Calculated properties

Within HSE06 hybrid DFT, HKO (P2_1/c, No. 14) is found to have a static relative permittivity of 8.6.

Within r2SCAN meta-GGA, Na2NiF6 (P321) is found to have a static relative permittivity of 6.0.

Br2ClK (P2/m, No. 10) was studied in r²SCAN+rVV10, where its static relative permittivity equals 49.5.

Within r²SCAN+D4, Bi3CdIO5 (P2_1, No. 4) is found to have a static relative permittivity of 19.9.

K2WSe4 (Pnma) was studied in r²SCAN+rVV10, where its static relative permittivity equals 8.7.

Within r2SCAN meta-GGA, HInS2 (Pmn2_1, No. 31) is found to have a static relative permittivity of 19.0.

Within r2SCAN meta-GGA, Rb2TiF6 (P-3m1) is found to have a static relative permittivity of 7.0.

Within r²SCAN+rVV10, CO4Th (Pmm2, No. 25) is found to have a static relative permittivity of 10.1.

Within r²SCAN+rVV10, K2TeS2 (Cmc21) is found to have a static relative permittivity of 10.1.

Within r²SCAN+rVV10, Hg2ISb3 (C2/c, No. 15) is found to have a static relative permittivity of 22.8.

F6HfMg (R-3, No. 148) was studied in r²SCAN+rVV10, where its static relative permittivity equals 5.9.

In the lab, MoO3 (phase not stated) shows a static permittivity of 12 (77 K, at 10 kHz). MoO3 (P31m) was studied in r2SCAN meta-GGA, where its static relative permittivity equals 15.9.

As measured, KNO3 (niter, Pnma) has a static permittivity of 5. KNO3 (R3m, No. 160) was studied in r2SCAN meta-GGA, where its static relative permittivity equals 4.4.

ZnIn2Te4 (I-4) was studied in DFT (PBEsol), where its static relative permittivity equals 13.8.

Within r2SCAN meta-GGA, 2H-CuScO2 (P63/mmc) is found to have a static relative permittivity of 12.5.

BLiN2Na2 (I4/mmm, No. 139) was studied in HSE06 hybrid DFT, where its static relative permittivity equals 8.3.